DFT results

layered hexagonal (held flat) Al₀.₇₅Sc₀.₂₅N with compensating vacancies on 2.08% of the cation sites and on 2.08% of the N sites, unstressed, disorder represented by a single Al₃₅Sc₁₂N₄₇ quasirandom cell / HSE06 on r2SCAN+rVV10 geometries (remark: not checked against measurements) / VBO vs. wurtzite phase, anion-site alignment: 0.35 eV / E_CBM − E_CBM(wurtzite), aligned at the anions: 0.41 eV
Ga-Y co-doped h-BN-like AlN (16.7% Ga, 16.7% Y of cation sites), constrained to be planar, unstressed, disorder represented by a single Al₃₂Ga₈Y₈N₄₈ quasirandom cell / HSE06 on r2SCAN+rVV10 geometries (remark: not checked against measurements) / VBO vs. wurtzite phase, anion-site alignment: 0.91 eV / E_CBM − E_CBM(wurtzite), aligned at the anions: 0.03 eV
anion-site As-doped (8.33%) layered hexagonal AlN, constrained flat, no applied stress or strain, modeled with an Al₄₈N₄₄As₄ cell / HSE06 on r2SCAN+rVV10 geometries (remark: not checked against measurements) / VBO vs. wurtzite phase, anion-site alignment: 0.16 eV / E_CBM − E_CBM(wurtzite), aligned at the anions: -1.31 eV
B3-type ZnO with cation-site occupancies of 25% Na and 25% Al, unstressed, disorder represented by a single Zn₂₄Na₁₂Al₁₂O₄₈ quasirandom cell / HSE06 on r2SCAN+rVV10 geometries (remark: not checked against measurements) / VBO vs. wurtzite phase, anion-site alignment: -0.06 eV / E_CBM − E_CBM(wurtzite), aligned at the anions: -0.06 eV
Be-Hf co-doped h-BN-like GaN (25% Be, 25% Hf of cation sites), constrained to be planar, unstressed, disorder represented by a single Ga₂₄Be₁₂Hf₁₂N₄₈ quasirandom cell / HSE06 on r2SCAN+rVV10 geometries (remark: not checked against measurements) / VBO vs. wurtzite phase, anion-site alignment: 1.01 eV / E_CBM − E_CBM(wurtzite), aligned at the anions: -0.09 eV
magnesium-doped cubic rocksalt GaN (18.8% of cation sites) with a compensating nitrogen deficiency of 6.25% of the N sites, unstressed, disorder represented by a single Ga₃₉Mg₉N₄₅ quasirandom cell / HSE06 on r2SCAN+rVV10 geometries (remark: not checked against measurements) / VBO vs. wurtzite phase, anion-site alignment: 0.32 eV / E_CBM − E_CBM(wurtzite), aligned at the anions: 0.91 eV
Ca-Hf co-doped h-BN-like Al₀.₆₇Sc₀.₃₃N (4.17% Ca, 4.17% Hf of cation sites), constrained to be planar, unstressed, disorder represented by a single Al₂₈Sc₁₆Hf₂Ca₂N₄₈ quasirandom cell / HSE06 on r2SCAN+rVV10 geometries (remark: not checked against measurements) / VBO vs. wurtzite phase, anion-site alignment: 1.02 eV / E_CBM − E_CBM(wurtzite), aligned at the anions: -0.66 eV
B1-phase Al₀.₆₇Sc₀.₃₃N with Zn occupying 4.17% and Si occupying 4.17% of cation sites, unstressed, disorder represented by a single Al₂₈Sc₁₆Si₂Zn₂N₄₈ quasirandom cell / HSE06 on r2SCAN+rVV10 geometries (remark: not checked against measurements) / VBO vs. wurtzite phase, anion-site alignment: 0.93 eV / E_CBM − E_CBM(wurtzite), aligned at the anions: -0.73 eV